| compound | symmetry | system | theory | remark | result |
|---|---|---|---|---|---|
| hexagonal Fe₆GaSi | P-6m2, hexagonal | - | LDA | - | near-Fermi-level density of states (DOS, window half-width ≈ 0.2 eV) 1.243 states/eV per atom; spin polarization around the Fermi energy -1.02 %; largest on-site spin moment 1.690 Bohr magnetons |
| tetragonal PbSn₂ZnTe₄ | P4mm, tetragonal | P = 6 GPa | HSE | - | near-Fermi-level density of states (DOS, window half-width ≈ 0.2 eV) 0.124 states/eV per atom |
| Fe5Si | P-62m | +1% biaxial strain in the (0001) plane, other dimensions held | GGA-PBEsol | - | near-Fermi-level density of states (DOS, window half-width ≈ 0.2 eV) 1.166 states/eV per atom; spin polarization around the Fermi energy 18.60 %; largest on-site spin moment 0.990 Bohr magnetons; magnetocrystalline anisotropy energy (MAE, easy axis positive) -0.002 meV per atom; magnetocrystalline anisotropy energy density (positive for an easy axis) -0.033 MJ/m³; local orbital moment on the most magnetic species 0.025 Bohr magnetons |
| tetragonal Ga₃BiTe₂ | I4/mmm, tetragonal | - | LDA | - | near-Fermi-level density of states (DOS, window half-width ≈ 0.2 eV) 0.380 states/eV per atom |
| tetragonal Hf₅Os₄Co | P4/mmm, tetragonal | biaxially strained by +3% in the (001) plane | PBEsol+SOC | doubtful | near-Fermi-level density of states (DOS, window half-width ≈ 0.2 eV) 0.353 states/eV per atom |
| cubic Ru₅Co₃ | Im-3m, cubic | - | HISS | - | near-Fermi-level density of states (DOS, window half-width ≈ 0.2 eV) 0.358 states/eV per atom; spin polarization around the Fermi energy -48.90 %; largest on-site spin moment 2.285 Bohr magnetons |
| CrPt6Pb | P4/mmm | - | GGA-PBEsol | - | near-Fermi-level density of states (DOS, window half-width ≈ 0.2 eV) 1.101 states/eV per atom; spin polarization around the Fermi energy 55.88 %; largest on-site spin moment 2.653 Bohr magnetons; local orbital moment on the most magnetic species 0.202 Bohr magnetons |
| rhombohedral CrB₂ | R-3m, rhombohedral | biaxially strained by -1.2% in the (10-10) plane | r²SCAN | - | near-Fermi-level density of states (DOS, window half-width ≈ 0.2 eV) 0.361 states/eV per atom; strain energy E_s 5.423 meV per atom; mean in-plane normal stress in the tension-positive convention -9.387 GPa |
| tetragonal Au₂Ag₃ | I4/mmm, tetragonal | - | r²SCAN | - | near-Fermi-level density of states (DOS, window half-width ≈ 0.2 eV) 0.272 states/eV per atom; relative energy vs. the R-3m polymorph -14.36 meV per atom |
| cubic FeCo₂Ga | Fm-3m, cubic | - | r²SCAN+rVV10 | - | near-Fermi-level density of states (DOS, window half-width ≈ 0.2 eV) 0.385 states/eV per atom; average electron speed at the Fermi level 5.007 10⁵ m/s; spin polarization around the Fermi energy -4.10 %; largest on-site spin moment 2.914 Bohr magnetons |
| monoclinic Sn₇C | Pm, monoclinic | - | GGA-PBEsol | - | near-Fermi-level density of states (DOS, window half-width ≈ 0.2 eV) 0.224 states/eV per atom |
| orthorhombic MgTiPd₄ | Cmmm, orthorhombic | - | LDA | - | near-Fermi-level density of states (DOS, window half-width ≈ 0.2 eV) 0.589 states/eV per atom |
| monoclinic Ba₂Ag₂Zn₄GaPb | C2, monoclinic | - | WC | - | near-Fermi-level density of states (DOS, window half-width ≈ 0.2 eV) 0.470 states/eV per atom |
| Cr3Sn | Pm-3n | - | LDA | - | near-Fermi-level density of states (DOS, window half-width ≈ 0.2 eV) 0.935 states/eV per atom; modulus of rigidity (Hill average) 100.2 GPa; polycrystalline Young's modulus (Hill) 263.0 GPa; elastic tensor component C11 383.6 GPa; elastic tensor component C12 157.4 GPa; elastic tensor component C44 92.48 GPa |
| tetragonal HfZr₄N₅ | I4/mmm, tetragonal | biaxially strained by +0.75% in the (110) plane | GGA-PBEsol | - | near-Fermi-level density of states (DOS, window half-width ≈ 0.2 eV) 0.325 states/eV per atom; strain energy E_s 2.498 meV per atom; mean in-plane normal stress in the tension-positive convention 4.750 GPa |
| tetragonal Sc₂MnCdC | P4/mmm, tetragonal | - | LDA | not the ground state; doubtful | near-Fermi-level density of states (DOS, window half-width ≈ 0.2 eV) 0.662 states/eV per atom; modulus of rigidity (Hill average) 84.72 GPa; polycrystalline Young's modulus (Hill) 212.1 GPa; elastic tensor component C11 284.4 GPa; elastic tensor component C12 24.10 GPa; elastic tensor component C13 77.24 GPa |
| monoclinic NiSi₂ | C2/m, monoclinic | - | r²SCAN | - | near-Fermi-level density of states (DOS, window half-width ≈ 0.2 eV) 0.277 states/eV per atom |
| tetragonal TiB | I4₁/amd, tetragonal | - | HISS | - | near-Fermi-level density of states (DOS, window half-width ≈ 0.2 eV) 0.296 states/eV per atom |
| trigonal InTe₂ | P-3m1, trigonal | biaxially strained by +1% in the (10-10) plane | HSE | - | near-Fermi-level density of states (DOS, window half-width ≈ 0.2 eV) 0.516 states/eV per atom; average electron speed at the Fermi level 8.020 10⁵ m/s |
| trigonal TiNiCuAl | P-3m1, trigonal | - | vdW-DF2 | - | near-Fermi-level density of states (DOS, window half-width ≈ 0.2 eV) 0.553 states/eV per atom |
| hexagonal CoGa₂Al₆ | P-62m, hexagonal | - | HSE03+SOC | - | near-Fermi-level density of states (DOS, window half-width ≈ 0.2 eV) 0.248 states/eV per atom |
| monoclinic Hf₂NiSi₂ | C2/m, monoclinic | (001) plane strained biaxially by +2.4%, remaining dimensions unchanged | HSE12s | - | near-Fermi-level density of states (DOS, window half-width ≈ 0.2 eV) 0.387 states/eV per atom; strain energy E_s 20.94 meV per atom; mean in-plane normal stress in the tension-positive convention 8.630 GPa |
| Ir3Al | I4/mcm | at 5 GPa | LDA | - | near-Fermi-level density of states (DOS, window half-width ≈ 0.2 eV) 0.792 states/eV per atom |
| hexagonal BaAg₂Si | P6₃/mmc, hexagonal | - | HSEsol | - | near-Fermi-level density of states (DOS, window half-width ≈ 0.2 eV) 0.295 states/eV per atom |
| C15 LaIr₂ | - | - | mBEEF | - | near-Fermi-level density of states (DOS, window half-width ≈ 0.2 eV) 0.565 states/eV per atom |
| tetragonal NbSn | I4/mmm, tetragonal | - | r²SCAN | - | near-Fermi-level density of states (DOS, window half-width ≈ 0.2 eV) 0.652 states/eV per atom; average electron speed at the Fermi level 3.616 10⁵ m/s |
| trigonal TaW₂S₄Se₂ | P3m1, trigonal | biaxially strained by +2.25% in the (0001) plane | LDA | - | near-Fermi-level density of states (DOS, window half-width ≈ 0.2 eV) 0.286 states/eV per atom |
| monoclinic WTaSiGe₃ | C2, monoclinic | - | optB86b-vdW | - | near-Fermi-level density of states (DOS, window half-width ≈ 0.2 eV) 0.439 states/eV per atom |
| rhombohedral AgPt₇ | R-3m, rhombohedral | - | mBEEF | - | near-Fermi-level density of states (DOS, window half-width ≈ 0.2 eV) 1.504 states/eV per atom |
| tetragonal SrPdAgAsSb | P4/nmm, tetragonal | fixed SrPdCuAsSb cell | GGA-PBEsol | - | near-Fermi-level density of states (DOS, window half-width ≈ 0.2 eV) 0.334 states/eV per atom |
| orthorhombic MnFeGe | Pmmn, orthorhombic | - | SCAN+rVV10 | - | near-Fermi-level density of states (DOS, window half-width ≈ 0.2 eV) 0.393 states/eV per atom; spin polarization around the Fermi energy -31.82 %; largest on-site spin moment 3.121 Bohr magnetons |
| rhombohedral Y₄Zn₃In | R-3m, rhombohedral | biaxially strained by +1% in the (11-20) plane | GGA-PBEsol | - | near-Fermi-level density of states (DOS, window half-width ≈ 0.2 eV) 0.939 states/eV per atom; strain energy E_s 1.626 meV per atom; mean in-plane normal stress in the tension-positive convention 1.298 GPa |